Computed values

At the DFT (r2SCAN) level, rhombohedral Au3 Fe10 Mn3 N14 (space group No. 166) shows a highest magnetic moment on any atom of 3.33 μB, a saturation magnetic polarisation Js of 0.00 T and a magnitude of the spin polarization at the Fermi level of 0.00 %.

At the hybrid DFT (HSE06) level, Ca5O4S (space group R-3m) shows a calculated smallest valence-to-conduction band separation at the same k-point of 3.63 eV.

According to BEEF-vdW, CaY2Sb3 (space group Immm) (compare: mixture) has a DFT formation energy E_form (BEEF-vdW) of -1.007 eV per atom, a formation energy uncertainty from the BEEF-vdW ensemble of 0.198 eV per atom, an uncertainty in the energy above the competing-phase mixture of 24 meV atom⁻¹ and a share of ensemble functionals that energetically favor it over the mixture of competing phases of 0.00 %.

At the DFT (r2SCAN) level, cubic Fe1 Sc1 (space group No. 221) shows a theoretical density of 4.92 g/cm^3, a cohesive energy Ec of 4.23 eV per atom and a density of states at the Fermi level of 1.45 per eV per atom.